{"compound": "RbZnCdBO3Cl2", "space_group": "R3, no. 146", "method": "vdW-DF3-opt1", "RbZn2BO3Cl2–RbCd2BO3Cl2 mixing energy (R32 endmembers as reference) [meV/atom]": -1.200}